Zn<sub>4</sub>SeS<sub>3</sub> (space group P-43m, no. 215), Au in an interstitial position, an ordered alloy by DD-RSH-CAM (remark: a lower state may be missing; spin-orbit coupling matters here, and is left out; less sure for a partly filled d or f shell; this method missed its lab check) => transition level above valence band (+1/-1) 3.19 eV, transition level below conduction band (+1/-1) 0.52 eV
Ge, defect pair of a substitutional C atom and a substitutional C atom, net spin 0 μB at charge -2 and 1 μB at charge -3, in a metastable form at charge -2 by HISS (remark: the pair isn't bound at some charges; this method missed its lab check) => transition level above valence band (-2/-3) 0.78 eV, transition level below conduction band (-2/-3) 0.28 eV
CdTe, Mo at the Cd position, net spin 2 μB at charge +2 and 3 μB at charge +1 by HSE => transition level above valence band (+2/+1) 0.42 eV, transition level below conduction band (+2/+1) 1.09 eV
InAlP<sub>2</sub> (space group P-4m2, no. 115), N in an interstitial position by HSE (remark: a lower state may be missing; this method missed its lab check) => transition level above valence band (+1/0) 0.34 eV, transition level below conduction band (+1/0) 1.93 eV, transition level above valence band (0/-1) 1.01 eV, transition level below conduction band (0/-1) 1.25 eV
InGaZnO<sub>4</sub> (space group P2/m, no. 10), defect pair of Zn on the Ga site and a vacancy on the Ga sublattice, with its cations ordered, net spin 4 μB at charge +2 and 3 μB at charge +1 by r²SCAN (remark: the same atoms are lower as another defect; one charge would lose its carrier to a band; depends on the cell's size; this method missed its lab check) => transition level above valence band (+2/+1) -0.30 eV, transition level below conduction band (+2/+1) 2.09 eV
4H-SiC, defect pair of As at the Si position and H in an interstitial position, on the hexagonal site of Si, net spin 0 μB at charge +2 and 1 μB at charge +1, in a metastable form at charge +1 by HSE (remark: one charge is never the lowest (negative U); the pair isn't bound at some charges) => transition level above valence band (+2/+1) 2.02 eV, transition level below conduction band (+2/+1) 1.12 eV
A-La<sub>2</sub>O<sub>3</sub>, Ti at the La position, net spin 1 μB at charge +2 and 0 μB at charge +1 by HSE (remark: the host itself traps this carrier about as well) => transition level above valence band (+2/+1) 0.57 eV, transition level below conduction band (+2/+1) 4.66 eV
cubic BAs (space group F-43m), Te on As's site by HSE06 + a hydrogenic model with r²SCAN's band mass (remark: this method missed its lab check) => transition level above valence band (+1/0) 1.78 eV, transition level below conduction band (+1/0) 0.05 eV
Al adatom at the S surface of suspended single-layer Janus 2H-WSSe by rev-vdW-DF2 (remark: depends on the cell's size; such values missed their lab check) => transition level above valence band (0/-1) 2.06 eV, transition level below conduction band (0/-1) -0.32 eV, transition level relative to the vacuum level (0/-1) -3.58 eV
α-As<sub>2</sub>Se<sub>3</sub>, Ge at the Se position, on the 4e site with 2 As neighbours at a mean 2.43 Å by HSE (remark: a charge may not be stable) => transition level above valence band (+4/+2) 0.02 eV, transition level below conduction band (+4/+2) 2.01 eV
tetragonal GeO<sub>2</sub>, C at the O position by DD-RSH-CAM (remark: the host's gap may be too wide) => transition level above valence band (+4/+2) 2.88 eV, transition level below conduction band (+4/+2) 2.31 eV, transition level above valence band (+2/0) 3.02 eV, transition level below conduction band (+2/0) 2.17 eV
wurtzite CdS, Bi at the Cd position by r²SCAN+rVV10 with HSE06 band edges + a polaron self-interaction correction (remark: spin-orbit coupling matters here, and is left out) => transition level above valence band (+1/0) 2.09 eV, transition level below conduction band (+1/0) 0.14 eV